DFT results

Compound	Symmetry	Theory	Result	expt.
half-Heusler TiIrAs	-	HSE06	calculated smallest valence-to-conduction band separation at the same k-point 1.55 eV	-
Ra₂ScSbO₆	Fm-3m	HSE06	calculated smallest valence-to-conduction band separation at the same k-point 5.06 eV	-
Bi2CdHfO6	Pc	HSE06	calculated smallest valence-to-conduction band separation at the same k-point 4.30 eV; density ρ 9.17 g/cm^3; decomposition energy (negative if stable) 49 meV/atom	-
rooseveltite (bismuth arsenate)	-	HSE06	calculated smallest valence-to-conduction band separation at the same k-point 4.94 eV	-
In3ICl2	Cmcm	HSE06	calculated smallest valence-to-conduction band separation at the same k-point 1.79 eV	-
Pb₃Se₂Br₂	R-3m	HSE06	calculated smallest valence-to-conduction band separation at the same k-point 1.54 eV	-
Na₂Pd(CN)₄	I-4	HSE06	calculated smallest valence-to-conduction band separation at the same k-point 5.66 eV; density ρ 2.00 g/cm^3; decomposition energy (negative if stable) 152 meV/atom	-
AgMgF₃	R-3c	HSE06	calculated smallest valence-to-conduction band separation at the same k-point 4.70 eV	-
CdSO4	Cmcm	r2SCAN+D4	calculated smallest valence-to-conduction band separation at the same k-point 4.24 eV	-
FeSi-type osmium monosilicide	P2₁3	HSE06	calculated smallest valence-to-conduction band separation at the same k-point 1.19 eV	band gap 0.34 eV (cubic)
HgZnSe2	P-4m2	r2SCANh	calculated smallest valence-to-conduction band separation at the same k-point 0.88 eV; density ρ 6.83 g/cm^3	-
potassium hexafluorotantalate (KTaF₆)	P4₂/mcm	r2SCAN+rVV10	calculated smallest valence-to-conduction band separation at the same k-point 7.10 eV	-
CaAuH	P4/nmm	HSE06	calculated smallest valence-to-conduction band separation at the same k-point 0.74 eV; calculated band gap with SOC 0.54 eV; density ρ 7.49 g/cm^3; decomposition energy (negative if stable) 57 meV/atom	-
HgSi2O4	R-3m	HSE06	calculated smallest valence-to-conduction band separation at the same k-point 2.52 eV	-
IrTe6I3	R-3c	r2SCAN+D4	calculated smallest valence-to-conduction band separation at the same k-point 1.03 eV	-
Na2(NO3)(OH)	Cm	HSE06	calculated smallest valence-to-conduction band separation at the same k-point 4.67 eV	-